amorphous SiO2 with 4.1 Si-CH3 per nm², etch step (*O)2Si(CH3)2 + H2O(g) → (*O)Si(CH3)2(OH) + *OH (H2O breaking the Si-O back bond), at the Si that starts bonded to O at 1.64, O at 1.65, C at 1.84 and C at 1.85 Å, whose 1.64 Å bond breaks, 1.45 nm² cell by RPBE//r2SCAN+rVV10 (remark: not checked against measurements; may include the release of crowding strain; one patch of a glass that a learned potential made; one site of one small amorphous model) => product energy relative to the separated reactants -0.38 eV
P on S's site in free-standing monolayer 1T-SnS2 by HSE06 (remark: such sites, shapes and spins missed their lab check) => μ_spin, net, at charge +2 1 Bohr magnetons, nearest-neighbour P–S distance in charge state +2 2.06 Å, QB(P) at q = +2 0.14 e, μ_spin, net, at charge +1 0.0 Bohr magnetons, nearest-neighbour P–S distance in charge state +1 2.13 Å, QB(P) at q = +1 -0.04 e
elemental silicon, N–Zn defect pair (N_Si–Zn_Si), charge 0, spin 1/2, about Cs symmetry, nucleus: Si with 4 Si at 2.36 to 2.38 Å, 3.86 Å from the atom with the most spin, mean of 2 alike by r2SCAN on HSE06 geometries => site spin magnetisation (Voronoi-cell integration) 0.029 electrons
clean InP(110) surface, reaction Mg(C5H5)2(g) → MgC5H5* + C5H5* (dissociative adsorption; MgC5H5 goes to the P atom and C5H5 to the In atom) at two bonded surface atoms (bare In and bare P), 1.47 nm² cell by rev-vdW-DF2//r2SCAN+rVV10 (remark: not checked against measurements) => adsorption energy prior to reaction, negative for binding -1.02 eV, reaction energy from separated reactants to product -0.76 eV
cobalt disilicide (space group Fm-3m, #225), unsupported 0.61-nm-thick nanosheet with (111) faces, made, 6 atomic layers, both faces Si-terminated and cut 0.77 Å above the next Co layer, with 8.2 N atoms/nm² adsorbed in an ordered layer on the top face, 300 K, current along [1-21] by r²SCAN (remark: not checked against measurements; the adsorbed layer is unstable against desorbing as molecules) => Sharvin conductance per unit width with EF shifted by -0.2 eV 6.32 G₀/nm, Sharvin conductance per unit width with EF shifted by -0.1 eV 5.79 G₀/nm, Sharvin conductance per unit width with EF shifted by +0.1 eV 4.72 G₀/nm, Sharvin conductance per unit width with EF shifted by +0.2 eV 4.07 G₀/nm
Cu4TlSe3 (space group P4/mmm, #123), r2SCAN structure by r2SCAN + Boltzmann transport with a constant mean free path (remark: this method missed its lab check; the mean Hall coefficient's sign depends on the scattering that is assumed; so anisotropic that a polycrystal's value can lie far from the mean) => weak-field ordinary Hall coefficient at 295 K with the magnetic field along the a axis 3.32 ×10⁻¹⁰ m³/C, low-field ordinary RH (295 K, H ∥ c) 8.38 ×10⁻¹⁰ m³/C, ordinary RH at 295 K (low-field limit, directional average, negative if electron-like) 5.01 ×10⁻¹⁰ m³/C
the reaction Ir(C2H4)2(acac)* → Ir(C2H4)(acac)* + C2H4* on Ir(111), acac: acetylacetonate by optB88-vdW//rev-vdW-DF2 (remark: the same calculation in rev-vdW-DF2 missed its lab check; it probably has a faster way to split; DFT didn't follow the whole path) => activation barrier relative to the adsorbed reactant 0.46 eV, saddle-point energy with respect to the gaseous reactant -2.02 eV
C6H5N3 molecule in water, singlet, protonated at ring N; ligand, in any protonation state: benzotriazole by B3LYP-D4/C-PCM with 12 explicit outer waters => average number of H-bonds donated to outer-shell waters 1, mean number of hydrogen bonds donated to the solute by outer-shell water molecules 2
gas-phase dissociative ionization e⁻ + ZnH(OMe) → ZnH⁺ + OCH3 + 2 e⁻ by B2GP-PLYP-D3(BJ)//ωB97X-D3(BJ) (remark: not checked against measurements) => 0 K thermochemical limit for the reaction 11.60 eV
indium gallium zinc oxide (space group P2/m, #10), Li–vacancy defect pair (Li_Zn–V_In), with its cations ordered, on the In site with 6 O neighbours at a mean 2.19 Å, net spin 2 μB at charge -2 and 1 μB at charge -3 by HISS (remark: one charge is never the lowest (negative U); the pair isn't bound at some charges; this method missed its lab check) => trap level Et − Ev (2−/3−) 2.03 eV, trap depth Ec − Et (2−/3−) 2.01 eV
gas-phase reaction RuCp2 + NH3 → RuCp(NH2) + CpH by r2SCAN-D4//PBE0-D3(BJ) (remark: not checked against measurements) => ΔrH(298 K) 289.0 kJ/mol
SiH3 on the Si-terminated (10-12) surface of TaSi2 by RPBE//rev-vdW-DF2 (remark: the same calculation in rev-vdW-DF2 missed its lab check) => formation energy referenced to gas-phase SiH4 and H2 -0.37 eV
gas-phase reaction RuF4 → RuF3 + F by r2SCAN+rVV10//PBE0-D3(BJ) (remark: not checked against measurements) => heat of reaction, ΔH, at 298 K 392.6 kJ/mol
titanium monoaluminide (space group P4/mmm, #123), interstitial B atom (B_i), most stable site, B next to 2 Al and 4 Ti by r²SCAN (remark: run without spin, though r2SCAN would give the crystal moments) => minimum B-Al distance 2.08 Å, minimum B-Ti distance 2.11 Å, distance from B to the nearest ideal Ti lattice site 1.99 Å
the reaction SiHF* → SiH* + F* on Ni/Si-terminated NiSi(111) by rev-vdW-DF2 (remark: the surface itself rearranges) => TS F···Si distance (bond cleavage) 1.74 Å, ν_imag of the transition state (magnitude, slab frozen) 78 1/cm, net charge on the adsorbate at the saddle point (Bader partitioning) -0.13 e, ZPE correction to the forward barrier -0.02 eV
intermediate of the gas-phase ligand exchange Pt(acac)2 + SiH2Cl2 → Pt(acac)Cl + SiH2ClOC(CH3)(CHC(CH3)(O)), singlet, with both the old and the new bonds; acac: acetylacetonate by ωB97X-D3(BJ) => entropy relative to the separated reactants at 298 K and 1 bar -173.1 J/(mol K), Hirshfeld partial charge summed over the first reactant's atoms 0.29 e